{"formula": "diamond cubic Si", "case": "Zn_Si-Pt_Si complex, charge -1, spin 1/2, about Cs symmetry, nucleus: Si with 4 Si at 2.36 Å, 5.99 Å from the atom with the most spin, mean of 2 alike", "xc": "PBEsol on HSE06 geometries", "remark": "sensitive to the k-mesh; the isotropic part lacks core polarization", "²⁹Si a_iso [MHz]": -31.4, "b(²⁹Si) (A∥ = a + 2b) [MHz]": -0.83}
{"formula": "4H-SiC", "sg": "P63mc, #186", "case": "point defect Si_i, 4H polytype, charge +1, spin 1/2, about C1 symmetry, nucleus: Si with 4 C at 1.82 to 2.02 Å and 1 Si at 2.36 Å, with the most spin", "xc": "DD-PBE0 on HSE06 geometries", "remark": "this charge is never the stable one; probably depends on the cell's size; sensitive to the k-mesh; rough, as it's sensitive to the k-mesh; the isotropic part lacks core polarization", "²⁹Si a_iso [MHz]": -25.9, "b(²⁹Si) (A∥ = a + 2b) [MHz]": -5.85}